Compound; Space group; Method; Result
RbWMo2S3; Pm, no. 6; r2SCAN+rVV10; energy of formation -0.87 eV per atom
NiRe2O8; P-3m1; r2SCAN+U; energy of formation -1.78 eV per atom
cesium uranate; I4/mmm, no. 139; PET-OMat, harmonic, on a structure that the potential relaxed and DFT didn't; "lowest optical phonon at Γ (negative if imaginary) by a learned potential 61 cm⁻¹; highest phonon at Γ without the LO shift by a learned potential 653 cm⁻¹; lowest phonon among the waves that double the cell (negative if imaginary) by a learned potential 17 cm⁻¹; most imaginary phonon (negative, or 0 if there is none) by a learned potential 0 cm⁻¹; top of the phonon spectrum by a learned potential 727 cm⁻¹; mean phonon frequency by a learned potential 222 cm⁻¹"
B2 HfRu; -; GGA-PBE; "shear modulus 98 GPa; Young's modulus 253 GPa"
Li2BaF4; P4/nbm; r²SCAN; "density 3.69 g/cm³; cohesive energy 4.74 eV/atom"
BaMgPt; Pnma, no. 62; GGA-PBE; "density 7.31 g/cm³; energy above competing phases -27 meV/atom; cohesive energy 3.66 eV/atom; states at Fermi level 0.32 per eV per atom"
mercury telluride; Pm-3n, no. 223; r2SCAN+rVV10; net moment 0.00 μB per atom
MnVO4; C2/m; r2SCAN+U+rVV10; "density 3.99 g/cm³; energy above competing phases 50 meV/atom"
Co3FeS8; R-3, no. 148; r²SCAN; "density 4.89 g/cm³; energy above competing phases 12 meV/atom; cohesive energy 4.00 eV/atom; states at Fermi level 0.30 per eV per atom"
LuZnPS; P63mc, no. 186; r2SCAN+rVV10; energy of formation -1.39 eV per atom
Mn2Cu4GaAl; P4/mmm, no. 123; r²SCAN; net moment 0.96 μB per atom
GdMnCl; P63/mmc; GGA-PBE; net moment 2.29 μB per atom